Computed values

Compound & Space group & Case & Method & Remark & Result & experiment \\
\hline
ScMnH5 & C2/c, No. 15 & - & PBEsol+DMFT & - & largest long-lived d-shell local moment in the paramagnetic state 0.606 μB; largest equal-time local magnetic moment of any d shell 1.832 μB; QP mass enhancement 1.595 & - \\
TiC & P63/mmc & - & r²SCAN & - & D_calc 4.620 g/cm3; nearest-neighbor distance averaged over all atoms 2.211 Å; a 3.043 Å; cell parameter along the c axis 5.366 Å; smallest separation between any titanium atom and another atom 2.211 Å & a = 3.06 Å (hexagonal martensite, deformation-induced martensite); TiC (face centered cubic, Fm-3m): density 4.92 g/cm³ \\
MnW3Co8 & P-4m2 & on the lattice of NbW3Co8 & GGA-PBEsol & - & density of states within about 0.4 eV of the Fermi energy 1.483 states/eV per atom; spin polarization near E_F -22.15 %; largest local magnetic moment (spin contribution) 2.981 μB & - \\
Ca2AlCrF10 & P-1 & at 6 GPa & SCAN0 & - & magnetic moment 0.21 μB per atom & - \\
ordered CsMg0.5Cd0.5P & P-4m2, No. 115 & - & r²SCAN & - & E_form -0.63 eV per atom & - \\
RuNi3Al4 & P4/mmm, No. 123 & - & r²SCAN & - & density of states within about 0.2 eV of the Fermi energy 0.343 states/eV per atom & - \\
W2MoSe6 & P-6m2, No. 187 & +0.75% biaxial strain in the (0001) plane & sX-LDA & - & theoretical energy band gap 1.26 eV & - \\
Hf4ZrN4 & I4/m, No. 87 & -1.5% biaxial strain in the (001) plane, other dimensions held & r²SCAN & doubtful: the average over energy may be far from the value at the Fermi level itself, and can even change the other way & density of states within about 0.2 eV of the Fermi energy 0.428 states/eV per atom & - \\